DFT results

crystal; symmetry; system; method; remark; result
ZrO₂ (zirconium(IV) oxide); -; (100) thin film, approximately 8 Å thick, with Se on the outermost O sites; HSE06@PBE; doubtful: the cells may differ in a second way, such as a distortion that only some of them made, so their differences needn't come from the stated change; EA 3.91 eV
PaSb2; P4/nmm; (100) surface, 10.7 Å film; MACE-MPA-0 (machine-learned potential); -; surface formation energy 0.99 J/m2
rhombohedral Mo₃C₂P; R32; neutral C vacancy, supercell of 24 atoms; PBE; -; density of states within about 0.4 eV of the Fermi energy 0.465 states/eV per atom
trigonal ZrHf₃S₄Se₄; P3m1; two-dimensional (2D) nanosheet, 2-layer slab; LDA; doubtful; ionisation energy 5.87 eV
D022-TiGa3; I4/mmm; (100) surface, 7.6 Å film; PBE; -; work function Φ 4.37 eV
tetragonal LiKTe; P4/nmm; Ni substituting for Li, (001)-oriented, in-plane biaxial strain of +1.5%, 1 of 8 sites doped; HSE06; -; "calculated energy gap between occupied and unoccupied states 2.459 eV; total spin moment per cell 1 μ_B; largest atomic spin magnetic moment 0.933 μ_B"
orthorhombic SnZr₂Sr₂BaO₉; Cmmm; -; PBE; doubtful; hole eff. mass (directional harmonic avg.) 1.214 m₀
monoclinic TiZrTe₄; P2/m; two-dimensional (2D) nanosheet, 1L; rev-vdW-DF2; -; work function Φ 5.05 eV